Simulation summary

| Crystal | Space group | System | Method | Remark | Result |
|---|---|---|---|---|---|
| cinnabar cadmium(II) telluride | - | +3% [11-20]/[1-100] shear strain | DFT-PBEsol | - | strain energy 1.508 meV/atom; σ_shear 0.535 GPa |
| KLa2NbO6 | R3 | - | DFT-HSE06 | doubtful | hole eff. mass (directional harmonic avg.) 2.964 m0 |